First-principles data

MnCoP [#189] by DFT-PBE -> formation energy from the elements -0.63 eV per atom
RhCo [R-3m], -2% biaxial strain in the (11-20) plane by DFT-PBEsol -> magnetic moment 0.86 Bohr magnetons per atom